| formula | space group | theory | bulk elastic modulus [GPa] |
|---|---|---|---|
| HfZr₂S₃Se₃ | #156 | rVV10 | 37 |
| InGa₆N₇ | #160 | DFT-PBEsol | 177 |
| Pb₂HfGeN₄ | #8 | SevenNet-0 (machine-learned potential) | 65 |
| Ga2Al3Bi5 | I-4m2 | PET-OMat-S+D3(BJ) (machine-learned potential) | 42 |
| Ta₅Sn | #65 | DFT-HSE06 | 197 |
| BiSbTe₃ | #10 | MACE-MPA-0+D3(BJ) (machine-learned potential) | 38 |
| CuAlW₂O₈ | #15 | PET-MAD-S 1.6 (machine-learned potential) | 163 |
| AgNi₂Cu₃ | #191 | DFT-PBEsol | 155 |